r²SCAN+U predicts that BiFe2GaO6 (C2/c) has a nearest-neighbour Ga–O distance of 1.81 Å, a nearest-neighbour Fe–O distance of 1.90 Å and a nearest-neighbour Bi–O distance of 2.35 Å.
r²SCAN+rVV10 predicts that C8H8Cl2CoN4S2 (#15) has an energy above the convex hull of 255 meV per atom, an energy of cohesion of 4.68 eV/atom and a mass density of 1.89 g cm⁻³.
r²SCAN gives Al2AgCo (#123) a cobalt 3d occupation number per atom of 8.1, a centre of gravity of the occupied Co 3d states with respect to the Fermi energy of -2.11 eV, a silver 4d occupation number per atom of 9.7, a centre of gravity of the occupied Ag 4d states with respect to the Fermi energy of -6.00 eV, an aluminum 3p occupation number per atom of 2.4 and a centre of gravity of the occupied Al 3p states with respect to the Fermi energy of -4.38 eV.
r²SCAN predicts that Ti2SbN (#194) has an imaginary dielectric function ε_2 (interband only) at 3 eV of 11 and an imaginary dielectric function ε_2 (interband only) at 5 eV of 11.